Computed values

Fe6AlGaSi4 in P6/mmm by hybrid DFT (HSE06) (remark: doubtful) -> elastic constant C44 50.86 GPa, Poisson's ratio (Hill average) 0.228, longitudinal speed of sound in a polycrystal 6.705 km/s, transverse speed of sound in a polycrystal 3.978 km/s, elastic Debye temperature 544.4 K
CaO3Zn2 in I-4m2 by MACE-MPA-0 (machine-learned potential) -> lowest optical phonon at the zone centre (negative if imaginary) 111.4 cm⁻¹
Ag2S3 in R-3m, at 7.5 GPa by rVV10 -> volume 17.4 Å³ per atom
AgZn5 in Cmmm by PET-OMAD-S (machine-learned potential) -> shear modulus (Hill average) 13.85 GPa, Young's modulus (Hill average) 39.87 GPa, energy relative to the P-62m structure 25.82 meV/atom, Poisson's ratio (Hill average) 0.440, longitudinal speed of sound in a polycrystal 3.919 km/s, transverse speed of sound in a polycrystal 1.287 km/s
CrFeIr2 in Pmmm, +2% biaxial strain in the (001) plane by DFT (PBEsol) (remark: doubtful) -> calculated band gap 0.00 eV
Cu2GaMn in Fm-3m, started as Fm-3m by DFT (r2SCAN) -> calculated band gap 0.00 eV
Ba2O8P2Sr in R-3m by SOGGA -> electron effective mass 0.87 electron masses
BiTi in P2_13 by HSE12 -> Poisson's ratio (Hill average) 0.334, longitudinal speed of sound in a polycrystal 3.907 km/s, transverse speed of sound in a polycrystal 1.952 km/s, elastic Debye temperature 236.4 K
AgHf3Mn2 in P4/mmm by DFT-LDA -> lowest optical phonon at the zone centre (negative if imaginary) 54.20 cm⁻¹
CoFeGaTi in F-43m by DFT (PBEsol) -> formation energy -0.55 eV per atom
Hf4InPt4Sb2Tl in I-4 by PET-OMat-S (machine-learned potential) -> formation energy -0.83 eV per atom
Sr2CoZnO2S2 in P3m1 by CHGNet 0.3.0 (machine-learned potential) -> volume 19.2 Å³ per atom
CuPt4Ti in F-43m by DFT (r2SCAN) -> volume 16.2 Å³ per atom
CoGeHfLi in F-43m by DFT (PBEsol) (remark: without LO-TO splitting) -> highest zone-center phonon 462 cm⁻¹
Co3Y in R-3m, +2.4% uniaxial strain along [0001] by DFT (PBEsol) -> magnetic moment 0.85 μB per atom; vs lab value: unstrained Co3Y (R-3m): saturation moment per atom 0.38 μB (crystalline, average Co moment)
Mo4ScW in C2/m by PET-MAD-S 1.6 (machine-learned potential) -> shear modulus (Hill average) 94.40 GPa, Young's modulus (Hill average) 241.2 GPa, Poisson's ratio (Hill average) 0.278, longitudinal speed of sound in a polycrystal 5.444 km/s, transverse speed of sound in a polycrystal 3.022 km/s, elastic Debye temperature 394.4 K